DFT results

HSE run on anatase titanium dioxide, scandium replacing titanium (Sc_Ti), total spin moment of 1 μB in the 0 charge state and 0 μB in the -1 charge state (remark: the same atoms are lower as another defect) finished: mass-weighted displacement ΔQ between the charge states (0/-1) = 2.55 amu^½ Å, largest displacement of an atom between the charge states (0/-1) = 0.21 Å
HSE run on β-Ga2O3 (space group C2/m), Sn on Ga's site next to a vacancy of O, on the Ga site with 4 O neighbours at a mean 1.84 Å and the O site with 3 Ga neighbours at a mean 1.91 Å, net spin 1 μB at charge +2 and 0 μB at charge +1, in a metastable form at charge +2 (remark: one charge is never the lowest (negative U); the pair isn't bound at some charges) finished: mass-weighted displacement ΔQ between the charge states (+2/+1) = 3.21 amu^½ Å, largest displacement of an atom between the charge states (+2/+1) = 0.22 Å
HSE run on A-lanthanum oxide, cobalt replacing lanthanum (Co_La), total spin moment of 6 μB in the +2 charge state and 5 μB in the +1 charge state (remark: the same atoms are lower as another defect; the spin is unsure) finished: mass-weighted displacement ΔQ between the charge states (+2/+1) = 3.69 amu^½ Å, largest displacement of an atom between the charge states (+2/+1) = 0.27 Å
r²SCAN run on ordered Hf0.5Zr0.5O2 (space group No. 7), rhodium replacing hafnium (Rh_Hf), total spin moment of 1 μB in the 0 charge state and 0 μB in the -1 charge state finished: mass-weighted displacement ΔQ between the charge states (0/-1) = 1.74 amu^½ Å, largest displacement of an atom between the charge states (0/-1) = 0.14 Å
r²SCAN run on monoclinic HfO2 (space group P21/c), N on O's site next to Ta on Hf's site, on the O site with 3 Hf neighbours at a mean 2.08 Å, net spin 1 μB at charge +3 and 0 μB at charge +2, in a metastable form at charge +3 (remark: one charge is never the lowest (negative U); the pair isn't bound at some charges) finished: mass-weighted displacement ΔQ between the charge states (+3/+2) = 2.61 amu^½ Å, largest displacement of an atom between the charge states (+3/+2) = 0.16 Å
HSE run on hafnon (hafnium silicate), cobalt replacing hafnium (Co_Hf), total spin moment of 5 μB in the 0 charge state and 4 μB in the -1 charge state finished: mass-weighted displacement ΔQ between the charge states (0/-1) = 2.73 amu^½ Å, largest displacement of an atom between the charge states (0/-1) = 0.18 Å
HISS run on alpha-quartz silica, defect pair of an oxygen vacancy defect and carbon replacing oxygen (Vac_O–C_O), total spin moment of 2 μB in the 0 charge state and 1 μB in the -1 charge state (remark: the spin is unsure) finished: mass-weighted displacement ΔQ between the charge states (0/-1) = 1.54 amu^½ Å, largest displacement of an atom between the charge states (0/-1) = 0.10 Å
HISS run on antiferrodistortive strontium titanate, cobalt replacing titanium (Co_Ti), total magnetic moment 3 μB for q = 0 and 4 μB for q = -1, metastable configuration at q = 0 (remark: depends on the cell's size; may include a distortion of the host itself) finished: mass-weighted displacement ΔQ between the charge states (0/-1) = 3.28 amu^½ Å, largest displacement of an atom between the charge states (0/-1) = 0.23 Å
r²SCAN run on diamond cubic silicon (space group No. 227), defect pair of an interstitial iron atom and a germanium substitutional (Fe_i–Ge_Si), total spin moment of 3 μB in the +1 charge state and 2 μB in the 0 charge state (remark: the pair isn't bound at some charges) finished: mass-weighted displacement ΔQ between the charge states (+1/0) = 1.06 amu^½ Å, largest displacement of an atom between the charge states (+1/0) = 0.10 Å
HSE run on 4H-SiC (space group P63mc), Ti on Si's site next to interstitial H, on the quasi-cubic site of Si, net spin 0 μB at charge +1 and 1 μB at charge 0 (remark: one charge is never the lowest (negative U)) finished: mass-weighted displacement ΔQ between the charge states (+1/0) = 3.01 amu^½ Å, largest displacement of an atom between the charge states (+1/0) = 0.56 Å
r²SCAN run on rock-salt magnesium oxide, interstitial hydrogen atom (H_i), total spin moment of 1 μB in the 0 charge state and 0 μB in the -1 charge state (remark: one charge is never the lowest (negative U)) finished: mass-weighted displacement ΔQ between the charge states (0/-1) = 1.75 amu^½ Å, largest displacement of an atom between the charge states (0/-1) = 0.16 Å
HISS run on beta-silicon nitride, defect pair of a nitrogen vacancy defect and titanium replacing silicon (Vac_N–Ti_Si), on N bonded to 3 Si at 1.74 Å on average, magnetization 0 μB per cell at charge -1 and 1 μB per cell at charge -2, not the lowest-energy form at charge -1 finished: mass-weighted displacement ΔQ between the charge states (-1/-2) = 0.91 amu^½ Å, largest displacement of an atom between the charge states (-1/-2) = 0.08 Å
DD-r2SCAN run on IGZO (space group No. 10), defect pair of an interstitial hydrogen atom and nitrogen replacing oxygen (H_i–N_O), with an ordered cation distribution, O site with local environment 2 Ga + 2 Zn, mean neighbour distance 2.03 Å, net spin moment 1 μB when the charge is +1 and 0 μB when it is 0, in a metastable geometry when it is +1 (remark: one charge is never the lowest (negative U); the pair isn't bound at some charges) finished: mass-weighted displacement ΔQ between the charge states (+1/0) = 4.02 amu^½ Å, largest displacement of an atom between the charge states (+1/0) = 0.41 Å
HISS run on bixbyite In2O3 (space group Ia-3), Zn on In's site next to a vacancy of In, on the In site with 6 O neighbours at a mean 2.18 Å and the In site with 6 O neighbours at a mean 2.19 Å, net spin 3 μB at charge +1 and 2 μB at charge 0 (remark: the same atoms are lower as another defect; the spin is unsure) finished: mass-weighted displacement ΔQ between the charge states (+1/0) = 3.12 amu^½ Å, largest displacement of an atom between the charge states (+1/0) = 0.17 Å
HSE run on ZB gallium arsenide, defect pair of an interstitial hydrogen atom and an arsenic vacancy defect (H_i–Vac_As), spin moment 0 μB at q = 0, 1 μB at q = -1, metastable structure at q = 0 and -1 (remark: one charge is never the lowest (negative U)) finished: mass-weighted displacement ΔQ between the charge states (0/-1) = 5.48 amu^½ Å, largest displacement of an atom between the charge states (0/-1) = 0.58 Å
HSE run on C-type yttrium oxide, chlorine replacing oxygen (Cl_O), total spin moment of 0 μB in the +1 charge state and 1 μB in the 0 charge state finished: mass-weighted displacement ΔQ between the charge states (+1/0) = 2.77 amu^½ Å, largest displacement of an atom between the charge states (+1/0) = 0.14 Å
r²SCAN run on alpha-alumina (space group No. 167), defect pair of an oxygen vacancy defect and carbon replacing oxygen (Vac_O–C_O), total magnetic moment 1 μB for q = -1 and 0 μB for q = -2, metastable configuration at q = -1 finished: mass-weighted displacement ΔQ between the charge states (-1/-2) = 1.59 amu^½ Å, largest displacement of an atom between the charge states (-1/-2) = 0.16 Å
HSE run on rhombohedral LaAlO3 (space group R-3c), Co on Al's site, net spin 1 μB at charge +1 and 0 μB at charge 0 finished: mass-weighted displacement ΔQ between the charge states (+1/0) = 1.43 amu^½ Å, largest displacement of an atom between the charge states (+1/0) = 0.05 Å
HSE run on cubic diamond (carbon), arsenic-vacancy complex (Vac_C–As_C), total spin moment of 1 μB in the 0 charge state and 0 μB in the -1 charge state finished: mass-weighted displacement ΔQ between the charge states (0/-1) = 0.25 amu^½ Å, largest displacement of an atom between the charge states (0/-1) = 0.04 Å
HSE run on an O vacancy near the interface of Hf0.5Zr0.5O2/SiO2 on Si(001), 2.6 Å into the amorphous SiO2 from interface 4, the lower (001) face of Si against SiO2, at a site bonded to 2 Si (remark: one site in one model; includes a wider rearrangement of the stack; not converged with the cell's size; this method missed its lab check; includes rebonding) finished: mass-weighted displacement ΔQ between the charge states (+2/0) = 24.1 amu^½ Å
r²SCAN run on cuprite (cuprous oxide), magnesium replacing copper (Mg_Cu), total magnetic moment 1 μB for q = 0 and 0 μB for q = -1, metastable configuration at q = 0 (remark: one charge would lose its carrier to a band) finished: mass-weighted displacement ΔQ between the charge states (0/-1) = 2.51 amu^½ Å, largest displacement of an atom between the charge states (0/-1) = 0.16 Å
HSE run on zinc-blende ZnSe (space group F-43m), interstitial H, net spin 0 μB at charge +1 and 1 μB at charge 0 (remark: one charge is never the lowest (negative U)) finished: mass-weighted displacement ΔQ between the charge states (+1/0) = 8.24 amu^½ Å, largest displacement of an atom between the charge states (+1/0) = 2.38 Å
HISS run on rutile tin dioxide, palladium replacing tin (Pd_Sn), total spin moment of 0 μB in the 0 charge state and 1 μB in the -1 charge state finished: mass-weighted displacement ΔQ between the charge states (0/-1) = 1.68 amu^½ Å, largest displacement of an atom between the charge states (0/-1) = 0.20 Å
HISS run on α-gallium nitride, defect pair of a gallium vacancy defect and oxygen replacing nitrogen (Vac_Ga–O_N), total spin moment of 1 μB in the +1 charge state and 2 μB in the 0 charge state (remark: the spin is unsure; may be a broken-symmetry spin state) finished: mass-weighted displacement ΔQ between the charge states (+1/0) = 1.91 amu^½ Å, largest displacement of an atom between the charge states (+1/0) = 0.16 Å